First-principles data

At the DFT-LDA level, VPtTe4 (P2/m) (pressure: 8 GPa) shows a magnetic moment per atom of 0.2 μB per atom.
According to GGA-PBE, KMnS2 (C2/c) (+1.6% [100] uniaxial strain, lateral dimensions fixed) has a magnetic moment per atom of 0.5 μB per atom.
At the GGA-PBEsol level, Na2LiMnF6 (Fm-3m) shows a magnetic moment per atom of 0.4 μB per atom.
At the HSE06 hybrid DFT level, NaMnH3 (Pm-3m) (under biaxial strain of +1.5% in the (111) plane, other dimensions fixed) (remark: not the ground state) shows a magnetic moment per atom of 0.0 μB per atom.
At the GGA-PBE level, MnFePd6 (Fm-3m) shows a magnetic moment per atom of 1.1 μB per atom.
According to DFT-LDA, B2 NiMn (constrained to the NiGa lattice) has a magnetic moment per atom of 2.1 μB per atom.
At the GGA-PBE level, Co2SSe (P4mm) (remark: doubtful) shows a magnetic moment per atom of 0.0 μB per atom.
According to GGA-PBE, MnCd3 (P4/mmm) (strained +1.5% in shear between [100] and [001]) has a magnetic moment per atom of 0.0 μB per atom.